According to HSE06 at r2SCAN's lattice, the N_O–Ca_Al pair in corundum (Al2O3) (charge 0, C1 symmetry, atom: the defect's N, with 1 O, 3 Al and 1 Ca as neighbours) has an Einstein frequency along the stiffest axis (all other atoms fixed) of 765 1/cm.